Computed values

Formula & Space group & System & Functional & Remark & Density of states within about 0.4 eV of the Fermi level [states/eV per atom] \\
\hline
AlWTi$_{2}$ & #123 & gallium on the aluminum site, 1 of 8 replaced & vdW-DF3-opt1 & - & 0.670 \\
ZnAgPd$_{2}$ & #123 & neutral silver-site vacancy, 32 atoms/cell & LDA (VWN) & - & 0.274 \\
PtY$_{2}$ & #62 & - & r2SCAN+SOC & - & 0.886 \\
Al$_{4}$Ga$_{2}$N$_{3}$As$_{3}$ & #156 & neutral nitrogen-site vacancy (next to 4 Al), 36 atoms/cell & r²SCAN & - & 0.146 \\
In$_{6}$Pd & #123 & neutral palladium antisite on the indium site (site 3 of 3), 28 atoms/cell & PBEsol & - & 0.421 \\
Au7Ag2 & P-31m & neutral Ar interstitial, 27-atom cell & HSE06 & doubtful & 0.239 \\
Ir3Ni4 & I4/mmm & - & HSE06 & - & 0.826 \\
Zn$_{2}$Sr & #194 & - & r2SCAN+D3(BJ) & - & 0.477 \\